Within r2SCAN+rVV10, melt-quenched amorphous Ge2As5Te3 (remark: a learned potential made the glass; this method failed its lab check; its conductivities tend to be low) is found to have a κAF(100 K) of 0.141 W/(m K), a κAF(150 K) of 0.149 W/(m K), a κAF(200 K) of 0.153 W/(m K), a κAF(250 K) of 0.155 W/(m K), a κAF(400 K) of 0.156 W/(m K) and a κAF(500 K) of 0.157 W/(m K). melt-quenched amorphous Ba-doped HfO2 (19 cation % Ba) was studied in r2SCAN+rVV10 (remark: a learned potential made the glass; this method failed its lab check; its conductivities tend to be low), where its κAF(100 K) equals 0.352 W/(m K), its κAF(150 K) equals 0.473 W/(m K), its κAF(200 K) equals 0.565 W/(m K), its κAF(250 K) equals 0.632 W/(m K), its κAF(400 K) equals 0.739 W/(m K) and its κAF(500 K) equals 0.772 W/(m K). Within r2SCAN+rVV10, melt-quenched amorphous Hf-Y-Al-O (cation ratio Hf:Y:Al = 44:31:25) (remark: a learned potential made the glass; this method failed its lab check; its conductivities tend to be low) is found to have a κAF(600 K) of 0.993 W/(m K). Within r2SCAN+rVV10, melt-quenched amorphous Hf-Zr-Al-O (cation ratio Hf:Zr:Al = 67:25:8) (remark: a learned potential made the glass; this method failed its lab check; its conductivities tend to be low) is found to have a κAF(600 K) of 1.05 W/(m K). Within r2SCAN+rVV10, melt-quenched amorphous Ge2Se3 (remark: a learned potential made the glass; this method failed its lab check; its conductivities tend to be low) is found to have a κAF(600 K) of 0.181 W/(m K). Within r2SCAN+rVV10, melt-quenched amorphous Si0.875N0.125:H (12 at.% H, mass density 2.346 g cm⁻³) (remark: a learned potential made the glass; this method failed its lab check; its conductivities tend to be low) is found to have a κAF(600 K) of 0.755 W/(m K). melt-quenched amorphous germanium-arsenic-tellurium (25 at.% Ge, 24 at.% As and 51 at.% Te) was studied in r2SCAN+rVV10 (remark: a learned potential made the glass; this method failed its lab check; its conductivities tend to be low), where its κAF(100 K) equals 0.125 W/(m K), its κAF(150 K) equals 0.130 W/(m K), its κAF(200 K) equals 0.132 W/(m K), its κAF(250 K) equals 0.133 W/(m K), its κAF(400 K) equals 0.135 W/(m K) and its κAF(500 K) equals 0.135 W/(m K). Within r2SCAN+rVV10, melt-quenched amorphous Hf-Al-Ti-O (cation ratio Hf:Al:Ti = 53:39:8) (remark: a learned potential made the glass; this method failed its lab check; its conductivities tend to be low) is found to have a κAF(600 K) of 1.11 W/(m K). Within r2SCAN+rVV10, melt-quenched amorphous IGTO (Sn:In:Ga = 71:20:9) (remark: a learned potential made the glass; this method failed its lab check; its conductivities tend to be low) is found to have a κAF(100 K) of 0.440 W/(m K), a κAF(150 K) of 0.590 W/(m K), a κAF(200 K) of 0.695 W/(m K), a κAF(250 K) of 0.769 W/(m K), a κAF(400 K) of 0.886 W/(m K) and a κAF(500 K) of 0.921 W/(m K). amorphous Bi61Ta39 oxide was studied in r2SCAN+rVV10 (remark: a learned potential made the glass; this method failed its lab check; its conductivities tend to be low), where its κAF(600 K) equals 0.655 W/(m K). melt-quenched amorphous silver-tellurium (11 at.% Ag and 89 at.% Te) was studied in r2SCAN+rVV10 (remark: a learned potential made the glass; this method failed its lab check; its conductivities tend to be low), where its κAF(100 K) equals 0.155 W/(m K), its κAF(150 K) equals 0.160 W/(m K), its κAF(200 K) equals 0.163 W/(m K), its κAF(250 K) equals 0.164 W/(m K), its κAF(400 K) equals 0.165 W/(m K) and its κAF(500 K) equals 0.165 W/(m K). Within r2SCAN+rVV10, melt-quenched amorphous Si-Y-Al-O (cation ratio Si:Y:Al = 52:37:11) (remark: a learned potential made the glass; this method failed its lab check; its conductivities tend to be low) is found to have a κAF(100 K) of 0.407 W/(m K), a κAF(150 K) of 0.545 W/(m K), a κAF(200 K) of 0.637 W/(m K), a κAF(250 K) of 0.703 W/(m K), a κAF(400 K) of 0.815 W/(m K) and a κAF(500 K) of 0.855 W/(m K). melt-quenched amorphous phosphorus-tellurium-selenium (5 at.% P, 52 at.% Te and 43 at.% Se) was studied in r2SCAN+rVV10 (remark: a learned potential made the glass; this method failed its lab check; its conductivities tend to be low), where its κAF(100 K) equals 0.130 W/(m K), its κAF(150 K) equals 0.134 W/(m K), its κAF(200 K) equals 0.136 W/(m K), its κAF(250 K) equals 0.137 W/(m K), its κAF(400 K) equals 0.137 W/(m K) and its κAF(500 K) equals 0.138 W/(m K). melt-quenched amorphous Si0.696C0.217N0.087:H (8 at.% H, mass density 2.580 g cm⁻³) was studied in r2SCAN+rVV10 (remark: a learned potential made the glass; this method failed its lab check; its conductivities tend to be low), where its κAF(600 K) equals 0.944 W/(m K). Within r2SCAN+rVV10, melt-quenched amorphous Si-Li-Al-Sr-O (cation ratio Si:Li:Al:Sr = 50:23:15:12) (remark: a learned potential made the glass; this method failed its lab check; its conductivities tend to be low) is found to have a κAF(100 K) of 0.430 W/(m K), a κAF(150 K) of 0.604 W/(m K), a κAF(200 K) of 0.728 W/(m K), a κAF(250 K) of 0.817 W/(m K), a κAF(400 K) of 0.969 W/(m K) and a κAF(500 K) of 1.02 W/(m K). Within r2SCAN+rVV10, melt-quenched amorphous Si-Al-Ca-O (cation ratio Si:Al:Ca = 54:33:13) (remark: a learned potential made the glass; the cells have voids; this method failed its lab check; its conductivities tend to be low) is found to have a κAF(600 K) of 1.09 W/(m K). Within r2SCAN+rVV10, melt-quenched amorphous IGZO (Zn:In:Ga = 44:30:26) (remark: a learned potential made the glass; this method failed its lab check; its conductivities tend to be low) is found to have a κAF(600 K) of 0.880 W/(m K). melt-quenched amorphous Hf13.8Zr12.8La8.9O60.7N3.9 was studied in r2SCAN+rVV10 (remark: a learned potential made the glass; this method failed its lab check; its conductivities tend to be low), where its κAF(100 K) equals 0.409 W/(m K), its κAF(150 K) equals 0.560 W/(m K), its κAF(200 K) equals 0.670 W/(m K), its κAF(250 K) equals 0.746 W/(m K), its κAF(400 K) equals 0.865 W/(m K) and its κAF(500 K) equals 0.901 W/(m K). Within r2SCAN+rVV10, melt-quenched amorphous SiN (mass density 2.854 g cm⁻³) (remark: a learned potential made the glass; this method failed its lab check; its conductivities tend to be low) is found to have a κAF(100 K) of 0.492 W/(m K), a κAF(150 K) of 0.780 W/(m K), a κAF(200 K) of 0.994 W/(m K), a κAF(250 K) of 1.15 W/(m K), a κAF(400 K) of 1.40 W/(m K) and a κAF(500 K) of 1.48 W/(m K). Within r2SCAN+rVV10, melt-quenched amorphous Al-Si-Ba-O (cation ratio Al:Si:Ba = 73:22:5) (remark: a learned potential made the glass; this method failed its lab check; its conductivities tend to be low) is found to have a κAF(100 K) of 0.486 W/(m K), a κAF(150 K) of 0.737 W/(m K), a κAF(200 K) of 0.925 W/(m K), a κAF(250 K) of 1.06 W/(m K), a κAF(400 K) of 1.29 W/(m K) and a κAF(500 K) of 1.37 W/(m K). amorphous As27Sb23Se50 was studied in r2SCAN+rVV10 (remark: a learned potential made the glass; this method failed its lab check; its conductivities tend to be low), where its κAF(600 K) equals 0.164 W/(m K). melt-quenched amorphous Sn-Al-In-Zn-O (cation ratio Sn:Al:In:Zn = 41:26:18:15) was studied in r2SCAN+rVV10 (remark: a learned potential made the glass; this method failed its lab check; its conductivities tend to be low), where its κAF(100 K) equals 0.406 W/(m K), its κAF(150 K) equals 0.553 W/(m K), its κAF(200 K) equals 0.659 W/(m K), its κAF(250 K) equals 0.735 W/(m K), its κAF(400 K) equals 0.856 W/(m K) and its κAF(500 K) equals 0.893 W/(m K). Within r2SCAN+rVV10, melt-quenched amorphous arsenic-tellurium-selenium (37 at.% As, 40 at.% Te and 23 at.% Se) (remark: a learned potential made the glass; this method failed its lab check; its conductivities tend to be low) is found to have a κAF(600 K) of 0.133 W/(m K). Within r2SCAN+rVV10, melt-quenched amorphous Nb-Si-Ta-O (cation ratio Nb:Si:Ta = 70:22:8) (remark: a learned potential made the glass; the cells have voids; this method failed its lab check; its conductivities tend to be low) is found to have a κAF(600 K) of 0.878 W/(m K). Within r2SCAN+rVV10, melt-quenched amorphous C:H (5 at.% H, mass density 3.389 g cm⁻³) (remark: a learned potential made the glass; the glass is under strong stress; this method failed its lab check; its conductivities tend to be low) is found to have a κAF(100 K) of 0.485 W/(m K), a κAF(150 K) of 1.02 W/(m K), a κAF(200 K) of 1.59 W/(m K), a κAF(250 K) of 2.13 W/(m K), a κAF(400 K) of 3.37 W/(m K) and a κAF(500 K) of 3.89 W/(m K). Within r2SCAN+rVV10, melt-quenched amorphous indium-silver-tellurium-selenium (11 at.% In, 7 at.% Ag, 30 at.% Te and 52 at.% Se) (remark: a learned potential made the glass; this method failed its lab check; its conductivities tend to be low) is found to have a κAF(100 K) of 0.146 W/(m K), a κAF(150 K) of 0.153 W/(m K), a κAF(200 K) of 0.155 W/(m K), a κAF(250 K) of 0.156 W/(m K), a κAF(400 K) of 0.158 W/(m K) and a κAF(500 K) of 0.158 W/(m K). melt-quenched amorphous germanium-silicon-tellurium-selenium (15 at.% Ge, 21 at.% Si, 56 at.% Te and 8 at.% Se) was studied in r2SCAN+rVV10 (remark: a learned potential made the glass; this method failed its lab check; its conductivities tend to be low), where its κAF(600 K) equals 0.124 W/(m K). Within r2SCAN+rVV10, melt-quenched amorphous IGO (Ga:In = 64:36) (remark: a learned potential made the glass; this method failed its lab check; its conductivities tend to be low) is found to have a κAF(100 K) of 0.462 W/(m K), a κAF(150 K) of 0.605 W/(m K), a κAF(200 K) of 0.701 W/(m K), a κAF(250 K) of 0.767 W/(m K), a κAF(400 K) of 0.871 W/(m K) and a κAF(500 K) of 0.902 W/(m K). Within r2SCAN+rVV10, melt-quenched amorphous Hf-Sc-Zr-Si-O (cation ratio Hf:Sc:Zr:Si = 59:17:15:9) (remark: a learned potential made the glass; this method failed its lab check; its conductivities tend to be low) is found to have a κAF(600 K) of 0.977 W/(m K). Within r2SCAN+rVV10, amorphous Ge37Se63 (remark: a learned potential made the glass; this method failed its lab check; its conductivities tend to be low) is found to have a κAF(100 K) of 0.146 W/(m K), a κAF(150 K) of 0.157 W/(m K), a κAF(200 K) of 0.163 W/(m K), a κAF(250 K) of 0.166 W/(m K), a κAF(400 K) of 0.169 W/(m K) and a κAF(500 K) of 0.170 W/(m K). Within r2SCAN+rVV10, melt-quenched amorphous Zn-Ga-O (cation ratio Zn:Ga = 52:48) (remark: a learned potential made the glass; this method failed its lab check; its conductivities tend to be low) is found to have a κAF(600 K) of 0.878 W/(m K). Within r2SCAN+rVV10, melt-quenched amorphous Al2SiO5 (remark: a learned potential made the glass; this method failed its lab check; its conductivities tend to be low) is found to have a κAF(600 K) of 1.57 W/(m K).